DFT results

According to r2SCAN+DMFT at 600 K with U = 4.2 eV, MgMo₂O₄ (Fd3̄m) (u: 4.2, double counting: following, bands: r2scan, kelvin: 600) has a magnetic ions' share of the states at the poorer edge of the gap by DMFT, taken as 0 if there is no gap or a wide band sets it of 85 %.

At the HSE06 level, Au₂GaAlS₄ (I4̄) shows a calculated band gap of 1.47 eV.

According to r²SCAN, Zn₅TeS₄ (I4̄m2) has a formation energy of -0.86 eV per atom.

At the BEEF-vdW level, LiTiCoSn (F4̄3m) (compare: mixture) shows a formation energy in BEEF-vdW of -0.382 eV per atom, a spread of the formation energy over BEEF-vdW's ensemble of 0.090 eV per atom, a spread of the energy above the mixture of its competing phases of 39 meV per atom and a share of the ensemble in which it lies below the mixture of its competing phases of 67 %.